First-principles data

* TiGeF6 in Cc: DFT (r2SCAN) density 3.33 g/cm3, signed distance to the hull of all other phases (positive above) -8 meV/atom, cohesive energy (E_coh) 4.82 eV atom⁻¹
* Cu₂Zn₃O₅ in I-4m2: r2SCAN+U density 5.85 g/cm3, signed distance to the hull of all other phases (positive above) 45 meV/atom
* Be₂PoTe in P3m1: r2SCAN+rVV10 density 6.22 g/cm3, signed distance to the hull of all other phases (positive above) 13 meV/atom, cohesive energy (E_coh) 3.46 eV atom⁻¹
* Sr₂Zr₇O₁₆ in P-31m: DFT (r2SCAN) density 5.53 g/cm3, cohesive energy (E_coh) 7.18 eV atom⁻¹